Simulation summary

- CIn2NV4 (space group P-3m1): LDA density of states within about 0.4 eV of the Fermi level 0.793 states/eV per atom
- Ag4GeS6Si (space group Cm): GGA-PBEsol volume 21.0 Å³/atom
- ClO2SbSr(100) surface (space group Cmcm), thickness t = 8.5 Å: HSE12 calculated band gap 3.12 eV
- A15 Cr3Ge, Sn incorporated on the Ge sublattice, on 1 of 8 sublattice sites: r²SCAN density of states within about 0.4 eV of the Fermi level 0.738 states/eV per atom
- Co5FeNi12 (space group Cmmm), neutral missing Co atom (site 3 of 3), simulation box of 36 atoms: HSE density of states within about 0.4 eV of the Fermi level 0.313 states/eV per atom, spin polarisation near the Fermi level -37.28 %, net spin moment of the cell 41.53 μB, largest spin moment on one atom 3.362 μB
- MnFe2Al (space group F-43m), neutral Fe vacancy (next to 4 Fe and 4 Mn), 32-atom cell: r²SCAN density of states within about 0.4 eV of the Fermi level 0.801 states/eV per atom, spin polarisation near the Fermi level -7.20 %, largest spin moment on one atom 3.396 μB
- CaLa3Pt8 (space group R3m), neutral La-on-Pt antisite (site 4 of 4), 48-atom cell, from the pure elements: r²SCAN+D3(BJ)-ATM+SOC (remark: doubtful) formation energy 2.77 eV
- Sc3GeN2 (space group P63/mmc): HSE density of states within about 0.4 eV of the Fermi level 0.184 states/eV per atom
- Fe2CoPt3Ni2 (space group Pmmm): r²SCAN density of states within about 0.4 eV of the Fermi level 0.452 states/eV per atom, spin polarisation near the Fermi level -42.27 %, largest spin moment on one atom 3.368 μB
- GaHf4N2Zn (space group P-6m2), neutral missing Zn atom, 32-atom cell, chemical potentials of the pure elements: HSE (remark: doubtful: it includes the strain energy of another functional's geometry) formation energy 2.63 eV
- Pb2SSe2Sn2Te (space group Pmm2): r²SCAN volume 29.1 Å³/atom
- Co3MnNi3Pd (space group Pm): PET-OMat-S (machine-learned potential) bulk modulus 170 GPa
- Ca3PtZn8 (space group R-3m), Cu incorporated on the Zn sublattice (6-fold site), on 1 of 32 sublattice sites: r²SCAN density of states within about 0.4 eV of the Fermi level 0.409 states/eV per atom
- Mo3S3Se5W (space group P1), neutral Se antisite on the S site (site 3 of 3), simulation box of 24 atoms: HSE06+D3 calculated widest gap near the Fermi level 1.471 eV, calculated gap between filled and empty levels 1.471 eV
- Ag2PtY(100) surface (space group I4/mmm), thickness t = 6.0 Å: N12 calculated band gap 0.00 eV
- CrIr5 (space group Amm2), neutral missing Ir atom (site 2 of 5), simulation box of 36 atoms: GGA-PBEsol density of states within about 0.4 eV of the Fermi level 0.923 states/eV per atom
- Zn2WO4 (space group C2/c), (001) surface, 10.8 Å film: SOGGA (remark: doubtful: the cells may differ in a second way, such as a distortion that only some of them made, so their differences needn't come from the stated change) calculated band gap 1.71 eV
- V2AlC MAX phase (space group P63/mmc), W substituting for V, 1 in 16: HSE substitution energy 1.02 eV
- ClHORb2(010) surface (space group P2_1/m), thickness t = 8.8 Å: LDA (remark: doubtful: it includes the strain energy of another functional's geometry) surface energy 0.43 J/m2
- La2AsTe (space group P4/mmm), (110) surface, 15.6 Å film: vdW-DF2 (remark: doubtful) density of states within about 0.2 eV of the Fermi level 0.501 states/eV per atom
- FrLiNaP (space group Pmn2_1): LDA (VWN) (remark: doubtful: it includes the strain energy of another functional's geometry) energy of mixing from FrNa2P and FrLi2P in the Pmmn structure 50.12 meV/atom
- YSc3Al4O12 (space group Pm): HSE bulk modulus 224 GPa
- wurtzite-derived MoN4Zn3, O incorporated on the N sublattice (site 2 of 3), on 1 of 16 sublattice sites: SCAN0 calculated widest gap near the Fermi level 2.067 eV, net spin moment of the cell 1 μB, largest spin moment on one atom 0.779 μB
- AgNCO (space group R-3): HISS calculated widest gap near the Fermi level 5.010 eV, calculated gap between filled and empty levels 5.010 eV